{"compound": "ordered Hf0.5Zr0.5O2", "space_group": "Pc", "system": "H_i-W_Hf associate, M_tot = 1 μ_B at q = +2, M_tot = 2 μ_B at q = +1, metastable state at q = +2", "method": "r2SCAN meta-GGA", "remark": "the pair isn't bound at some charges; such values missed their lab check", "reorganization energy in charge state +2, from the optimized geometry of charge state +1 [eV]": 0.82, "mean number of phonons emitted (Huang–Rhys factor) on relaxing in charge state +2 from the charge +1 geometry": 13, "effective phonon energy ħΩ in charge state +2, along the +2/+1 configuration coordinate [meV]": 53, "reorganization energy in charge state +1, from the optimized geometry of charge state +2 [eV]": 0.80, "mean number of phonons emitted (Huang–Rhys factor) on relaxing in charge state +1 from the charge +2 geometry": 14, "effective phonon energy ħΩ in charge state +1, along the +2/+1 configuration coordinate [meV]": 51}
{"compound": "dangling bond on an As atom bonded to one Al, one Ga and one In, near the interface of Al2O3 with As-terminated In0.5Ga0.5As(001)", "system": "1.0 Å into the In0.5Ga0.5As from interface 2, the lower As-terminated (001) face of In0.5Ga0.5As against Al2O3, total charge -1, reaction: As-H + H in a bond of the channel → bare As + H2", "method": "HISS", "remark": "one path at one site in one model; the bonds that change differ from those named; an end point may not be fully relaxed; not checked against measurements", "activation barrier in the forward direction [eV]": 1.20}
{"compound": "OH-terminated monoclinic HfO2(001) (7.6 bridging OH nm⁻²)", "system": "band of the O-H stretch of weakly hydrogen-bonded OH bonded to two Hf (one mode per cell) at the reacting site before the step O-H* + O-HfCl3* → (O)2HfCl2* + HCl (earlier: HfCl4 binds at O-H and loses Cl as HCl; one surface proton had also moved), supercell cross-section 1.1 nm²", "method": "DFT (PBEsol)", "remark": "not checked against measurements", "integrated IR absorption intensity per cell, polarised along the surface normal [km/mol]": 48}
{"compound": "α-cristobalite SiO2(101) with 4.9 single silanols per nm²", "system": "band of the scissor of OH2 bonded to La (one mode per cell) at the reacting site before the step La-O-H* + HfCl4 → La-O-HfCl3* + HCl (earlier: LaCp3 binds at O-H and loses Cp as CpH, then H2O replaces the grafted group's Cp with OH, releasing CpH (twice)), 1.6 nm² cell", "method": "rev-vdW-DF2", "remark": "not checked against measurements; other bonds also changed, which the equation doesn't show", "integrated IR absorption intensity per cell, polarised along the surface normal [km/mol]": 33}
{"compound": "the gas-phase protolysis Nb(CH3)3Cl2 + N2H4 → Nb(NH2NH)(CH3)3Cl + HCl", "method": "transition-state theory with Eckart tunneling on ωB97M-V//ωB97X-D3(BJ)", "remark": "this method missed its lab check on rates; a lower saddle may exist; a far lower saddle may exist; another path may be far faster", "base-10 logarithm of the high-pressure-limit probability of reaction per collision at 100 °C": -10.1, "base-10 logarithm of the high-pressure-limit probability of reaction per collision at 200 °C": -9.2, "base-10 logarithm of the high-pressure-limit probability of reaction per collision at 300 °C": -8.5, "base-10 logarithm of the high-pressure-limit probability of reaction per collision at 400 °C": -7.9}
{"compound": "CF2 adsorbed on a bare amorphous Al2O3 slab", "system": "coverage 0.90 per nm², reacted: split into CF (on Al and O) and F (on Al), 1 C-F bond opened", "method": "ωB97M-V//r2SCAN+rVV10", "remark": "not checked against measurements; one small patch, and a learned potential made the glass; other products may be lower", "energy of reactive adsorption from the gas phase, negative for exothermic adsorption [eV]": -3.36}
{"compound": "rhombohedral AlLaO3", "space_group": "R-3c", "system": "Sr_La-F_O associate, most stable configuration of each charge state", "method": "HSE06 hybrid DFT", "remark": "rough, as the host's stress is far from linear; depends on the cell's size; not checked against measurements", "P_min (q = 0), lowest principal value of the elastic dipole tensor P_ij (P > 0 for expansion) [eV]": -7.8, "middle principal value of the elastic dipole tensor P_ij at q = 0 (positive = expands the crystal) [eV]": -5.0, "largest eigenvalue of the defect force-dipole tensor at charge 0 (positive when the defect expands the lattice) [eV]": 16.6}
{"compound": "the aqueous cleavage of the Si-Si bond of Si(SiH3)F2-SiH3 (a cluster model of silicon) by OH⁻", "system": "6 further explicit waters, etchant at 1 mol/L, associative path", "method": "PBE0-D3(BJ)/SMD//B3LYP-D4", "remark": "this method missed its lab check; the change with temperature is unreliable; the vibrations don't confirm a saddle", "log10 of the pseudo-first-order Eyring rate constant per bond in s⁻¹ at 80 °C and 1 mol/L etchant": 7.3}
{"compound": "a 6-layer stack of WS2 in AbA CaC AbA BcB CaC AbA stacking", "system": "sites lettered from the bottom, anions in capitals", "method": "r2SCAN+rVV10", "remark": "not checked against measurements", "atom-averaged electrostatic potential of layer 5 minus that of layer 4 (counting from the bottom) [mV]": -55.4, "sheet density of electrons donated by layer 4 to layer 5 above [×10¹² cm⁻²]": 1.69, "atom-averaged electrostatic potential of layer 6 minus that of layer 5 (counting from the bottom) [mV]": -60.4, "sheet density of electrons donated by layer 5 to layer 6 above [×10¹² cm⁻²]": 1.70}
{"compound": "initial complex of WH2Br3 with BH3 on the gas-phase ligand-exchange pathway to WH3Br2 + BH2Br", "system": "spin multiplicity 2", "method": "PW6B95-D3(BJ)//ωB97X-D3(BJ)", "remark": "not checked against measurements; strong spin-orbit coupling is left out", "enthalpy minus the summed enthalpies of the isolated reactants, all at 298 K [kJ mol⁻¹]": -131.1}
{"compound": "Pt(CH2CHCH2)2 adsorbed on Si-terminated PtSi(011) (axes b < a < c) precovered with 3.8 CH2CHCH2 per nm²", "system": "1.58 nm² cell", "method": "rev-vdW-DF2", "remark": "this method missed its lab check on clean surfaces; the layer rearranges into a higher form than its reference, and a lower one may exist", "adsorption energy (negative values indicate binding) [eV]": -2.36, "adsorption energy penalty vs. the clean surface (positive = weaker binding) [eV]": 1.52}
{"compound": "surface-hydroxylated bixbyite-structured In2O3(111) bearing 3.4 bridge-bonded OH per nm²", "system": "O atom (in C2H6InO; bonded to C and In; accepting an H bond from O) of the adsorbed product of the step O-InMe2* + H2O2 → O-InMe(OMe)* + H2O (earlier: InMe3 binds at O-H and loses Me as CH4), surface coverage 0.56 nm⁻²", "method": "r2SCAN ΔSCF on r2SCAN+rVV10 geometries", "remark": "not checked against measurements; the product may have lower forms", "O 1s BE shift (ref. O bound to H and O in H2O2 gas) [eV]": -5.53, "initial-state part of the O 1s BE shift, referenced to O bonded to H and O in gaseous H2O2 [eV]": -2.79, "ΔE_final O 1s vs. O bonded to H and O in H2O2 vapour [eV]": -2.74}
{"compound": "amorphous In-Ga-Zn oxide (In:Ga:Zn = 1:2:1)", "system": "Zn atom (bonded to 4 O at 1.90 to 2.17 Å), defect-free, quenched sample 7", "method": "LAK on r2SCAN geometries", "remark": "such values missed their lab check; a learned potential made the glass", "⁶⁷Zn NQCC (C_Q) [MHz]": 28.5}
{"compound": "In-Ga-Zn oxide (amorphous, 2:1:3 metal atomic ratio)", "system": "O atom (neighbours Ga at 1.88 Å (which has 4 O), In at 2.18 Å (5 O), In at 2.25 Å (4 O), In at 2.34 Å (5 O); 2.6 Å from the defect) at an O vacancy (charge 0; the missing O was bonded to 3 In; nearest metals In at 1.9 Å, In at 2.0 Å, In at 2.6 Å, Ga at 2.7 Å and Ga at 3.2 Å)", "method": "LAK with a full core hole on r2SCAN geometries", "remark": "such values missed their lab check; a learned potential made the glass", "ΔE_onset (O K-edge XAS, relative to the same atom without the defect) [eV]": -0.29, "O K-edge XAS spectral centroid relative to that of the same atom in the absence of the defect [eV]": -0.12}
{"compound": "cubic AlRu", "space_group": "Pm-3m", "system": "Cd diffusion via vacancies, substitutional on the Al site, paired with V_Al", "method": "PBEsol on r2SCAN geometries", "remark": "not checked against measurements; a structure wasn't relaxed in its final electronic state; the vacancy wasn't relaxed in its final electronic state; in the lowest pair an atom of Ru has filled the Al vacancy and left its own site empty", "vacancy–solute binding energy, positive for attraction [eV]": 0.56}
{"compound": "Si(100)-(2×1), with one OH and one H on each dimer, and every OH on the same side of the row", "system": "C atom (in C4H12NSi; bonded to 3 H and C; one of 2 alike) of the adsorbed product of the step O-H* + SiH2(NEt2)2 → O-SiH2(NEt2)* + HNEt2, coverage 0.85 per nm²", "method": "PBEsol ΔSCF on r2SCAN+rVV10 geometries", "remark": "its lab check passed, but had no case like this; the surface is metastable, as it has a lower form; the product may have lower forms", "binding energy E_b of the carbon 1s level with respect to the vacuum level of the surface without adsorbates (calibrated to one measured line) [eV]": 289.70}
{"compound": "ZrSi2", "space_group": "Cmcm", "system": "C49 structure, axes c < a < b, in tension along [010], other stresses relaxed", "method": "RPBE", "remark": "the same calculation in r2SCAN missed its lab check", "theoretical tensile strength, taken at the first true-stress peak [GPa]": 17.7}
{"compound": "hexagonal NTa", "space_group": "P-6m2", "system": "Pd_i diffusion", "method": "r2SCAN meta-GGA", "remark": "not checked against measurements", "migration energy in the (001) plane [eV]": 2.36, "upper bound on the barrier to 3D long-range migration, E_m [eV]": 3.66, "formation energy of the highest transition state for Pd migration, referenced to bulk Pd [eV]": 14.50, "relative energy of the true interstitial configuration, referenced to the most stable configuration with the atom on a host site [eV]": 0.25, "diffusion barrier between interstitial sites, excluding paths that rest on a host atom's site [eV]": 2.98}
{"compound": "atomic O on O-precovered (13.2 nm⁻²) Al/Co-terminated CoAl(110)", "system": "cell cross-section 0.91 nm^2", "method": "optB88-vdW//rev-vdW-DF2", "remark": "the same calculation in rev-vdW-DF2 missed its lab check on clean surfaces; the surface itself rearranges; the layer rearranges into a higher form than its reference, and a lower one may exist; an adsorbed state may be short-lived; may include a further rebuilding of the surface", "E_f (vs. H2O(g), H2(g)) [eV]": 0.24, "adsorption energy penalty vs. the clean surface (positive = weaker binding) [eV]": 1.16}
{"compound": "In-Ga-Zn oxide (amorphous, 1:3:2 metal atomic ratio)", "system": "O atom (bonded to 2 Ga and 1 Zn; 3.95 Å from the defect) at interstitial H (charge +1; as a hydroxyl; nearest metals Zn at 2.3 Å, In at 2.6 Å, Ga at 2.8 Å, Zn at 2.9 Å and Ga at 2.9 Å)", "method": "LAK on r2SCAN geometries", "remark": "such values missed their lab check; a learned potential made the glass; includes a lasting rearrangement of the glass", "¹⁷O quadrupole coupling constant (C_Q) [MHz]": -2.81}
{"compound": "3C-CSi", "space_group": "F-43m", "system": "Ir_Si, 3C polytype, charge 0, spin 1/2, about Cs symmetry, nucleus: Ir with 4 C at 1.99 to 2.00 Å, part of the defect and with the most spin", "method": "r2SCAN on HSE06 geometries", "remark": "transition-metal guests' couplings missed their lab check; probably depends on the cell's size; the orbital term is left out, and may be large; the isotropic part lacks core polarization; in a test radical the isotropic part was over 25% off the all-electron value", "anisotropic ¹⁹³Ir hyperfine constant b (A∥ = a + 2b) [MHz]": 10.6}
{"compound": "single Ir adatom on Ir(110)-(1×2), with missing rows", "method": "transition-state theory on RPBE with r2SCAN+rVV10's prefactor", "remark": "the same calculation in r2SCAN+rVV10 missed its lab check on barriers; the prefactor is assumed, and may be tenfold off", "surface-diffusion hop rate per path, second-lowest-barrier direction, 25 °C [s⁻¹]": 1e-09, "surface-diffusion hop rate per path, second-lowest-barrier direction, 100 °C [s⁻¹]": 1.8e-05, "surface-diffusion hop rate per path, second-lowest-barrier direction, 250 °C [s⁻¹]": 1.2, "surface-diffusion hop rate per path, second-lowest-barrier direction, 400 °C [s⁻¹]": 590}
{"compound": "trigonal NNb2", "space_group": "P-31m", "system": "Ta diffusion via vacancies, substitutional on the Nb site, paired with V_Nb", "method": "RPBE on r2SCAN geometries", "remark": "not checked against measurements", "vacancy–solute binding energy, positive for attraction [eV]": 0.03}
{"compound": "O vacancy with 2 N in place of 2 O beside it near the interface of orthorhombic Hf0.5Zr0.5O2(100) on amorphous SiO2", "system": "located 0.3 Å inside the orthorhombic Hf0.5Zr0.5O2 layer from interface 1", "method": "r2SCAN meta-GGA", "remark": "one site in one model; the defect moves or rebonds away from this site; the same calculation in HSE06 missed its lab check", "ε(+6/+5) above the valence band of orthorhombic-phase Hf0.5Zr0.5O2 [eV]": 0.29}